First-principles data

LC-ωPBE-D3(BJ)/SMD//B3LYP-D4 predicts that the Si-O bond-breaking step in wet etching of low-k SiCOH (modeled by the Si(CH₃)(OH)₂-OSiH₃ cluster) by aqueous HF₂⁻ (associative pathway, 3 additional explicit waters, etchant concentration 1 mol/L) (remark: this method missed its lab check; the change with temperature is unreliable) has a log10 of the Eyring rate per bond in s⁻¹ (80 °C, 1 mol/L of etchant) of 1.6.

PBE0-D3(BJ)/SMD//B3LYP-D4 gives the aqueous cleavage of the Ge-O bond of Ge(OH)3-OH by HF2⁻ (3 further explicit waters, etchant at 1 mol/L, associative path) (remark: this method missed its lab check; the change with temperature is unreliable) a log10 of the Eyring rate per bond in s⁻¹ (80 °C, 1 mol/L of etchant) of 6.8.